HSE03 run on CoWMo6 (space group C2/m) (remark: not the ground state) finished: electronic density of states near the Fermi level (within about 0.4 eV) = 0.505 states/eV per atom, spin polarization ratio near the Fermi energy = 0.70 %, maximum local spin moment = 2.101 μ_B
r²SCAN+rVV10 run on orthorhombic Hf₆ZnAg₅ (space group Cmm2) finished: electronic density of states near the Fermi level (within about 0.4 eV) = 0.450 states/eV per atom
LDA+U run on cubic ErPdSb (space group F4̄3m) (remark: doubtful) finished: electronic density of states near the Fermi level (within about 0.4 eV) = 1.385 states/eV per atom, spin polarization ratio near the Fermi energy = -95.67 %
DFT-r2SCAN run on monoclinic Y₂ScN₂ (space group Cm) finished: electronic density of states near the Fermi level (within about 0.4 eV) = 0.369 states/eV per atom, ω_max(Γ) of the simulation cell = 532.9 1/cm, formation energy referenced to the P3̄m1 phases of Sc₃N₂ and Y₃N₂ = 57.14 meV per atom